We ran MACE-MPA-0 (machine-learned potential) on VMnCoGe (#99) (remark: without LO-TO splitting) and found that its ω_max(Γ) is 317 cm-1.

When HfTiZr4Si4 (P4/m) (+1% biaxial strain in the (001) plane) is calculated with HSE06, the atomic volume is 18.2 A^3/atom.

We ran RPA@PBEsol on TiCo3Al2 (#123) (remark: doubtful: it includes the strain energy of another functional's geometry) and found that its formation energy is -0.45 eV atom⁻¹.

When Ti5MoRh4 (#123) is calculated with MACE-MPA-0 (machine-learned potential), the C44 is 46.56 GPa, the Voigt-Reuss-Hill Poisson ratio ν_VRH is 0.385, the longitudinal wave speed c_L in a polycrystal is 5.239 km s⁻¹, the transverse sound velocity v_t of the polycrystalline aggregate is 2.268 km s⁻¹ and the elastic-constant Debye temperature T_D is 308.1 K.